Simulation summary

Compound; System; Functional; Remark; Result
β-Si3N4(0001) covered with NH2 (6.0 nm⁻²) and NH (6.0 nm⁻²); band of the antisymmetric Si-N stretch of NH bonded to two Si (one mode per cell) at the reacting site after the step Ru(dmbd)(CO)3 → Ru(dmbd)(CO)2* + CO (dmbd = 2,3-dimethylbutadiene), supercell cross-section 1.5 nm²; GGA-PBEsol; the product may have lower forms; avg. bond length (stretching bonds) 1.716 angstrom
α-quartz SiO2(10-10) with 7.6 vicinal silanols per nm²; "band of the antisymmetric Si-C stretch of CH3 bonded to Si (mixed with the rock of CH3 bonded to Si; one mode per cell) at the reacting site after the step O-H* + SiMe3(NMe2) → O-SiMe3* + HNMe2, supercell cross-section 1.3 nm²"; rev-vdW-DF2; the product may have lower forms; avg. bond length (stretching bonds) 1.865 angstrom
bare Mo(110) surface; band of the Si-H stretch of SiH bonded to three Mo (one mode per cell) at the reacting site before the step SiH3* → SiH2* + H* (earlier: SiH4 dissociates at its bond to H), supercell cross-section 1.1 nm²; r²SCAN+rVV10; -; "avg. bond length (stretching bonds) 1.484 angstrom; longitudinal Cartesian force constant between the bonded atoms 16.8 eV/Å²"
hydroxylated monoclinic HfO2(-111) slab carrying 2.3 bridging and 2.3 terminal OH groups per square nanometer; "band of the Al-C stretch of CH3 bonded to Al (mixed with the skeletal bend at Al bonded to two C and two O; rock of CH3 bonded to Al; one mode per cell) at the reacting site after the step O-H* + AlMe3 → O-AlMe2* + CH4, supercell cross-section 1.3 nm²"; rev-vdW-DF2; the product may have lower forms; avg. bond length (stretching bonds) 1.963 angstrom
H-covered Si(110); band of the Ge-H stretch of GeH bonded to three Si (2 modes per cell) at the reacting site before the step H* + H* → H2(g) (at two top atoms that face each other across a trough (Ge-H and Ge-H)), 1.3 nm² cell; GGA-PBEsol; -; avg. bond length (stretching bonds) 1.548 angstrom
amorphous InGaZnO4 with 6.9 OH per nm²; band of the O-H stretch of hydrogen-bonded OH bonded to two Zn (one mode per cell) at the reacting site before the step O-H* + O-AlMe2* → (O)2AlMe* + CH4 (earlier: AlMe3 monomer binds at O-H and loses Me as CH4), 1.2 nm² cell; r²SCAN+rVV10; one small patch, and a learned potential made the glass; "avg. bond length (stretching bonds) 0.974 angstrom; hydrogen-bonded H···O separation 2.04 angstrom"
hydroxylated α-Al2O3(0001) with a bridging OH density of 15.3 nm⁻²; "band of the Hf-O stretch of O bonded to two Al and Hf (mixed with the Al-O stretch of O bonded to two Al and Hf; one mode per cell) at the reacting site before the step O-HfCl3* + H2O → O-HfCl2(OH)* + HCl (earlier: HfCl4 binds at O-H and loses Cl as HCl), supercell cross-section 1.4 nm²"; rev-vdW-DF2; -; avg. bond length (stretching bonds) 1.990 angstrom
Ru(0001)-(2×2)-O (hcp hollow, 1/4 ML); "band of the antisymmetric Ti-O stretch of O bonded to three Ru and Ti (mixed with the Ru-O stretch of O bonded to three Ru and Ti; symmetric Ti-N stretch of N bonded to two C and Ti; one mode per cell) at the reacting site after the step Ti(NMe2)4 → Ti(NMe2)3* + NMe2*, supercell cross-section 1.0 nm²"; r²SCAN+rVV10; the product may have lower forms; "avg. bond length (stretching bonds) 1.965 angstrom; longitudinal Cartesian force constant between the bonded atoms 7.6 eV/Å²; proportion of the band due to the named motion 31 %"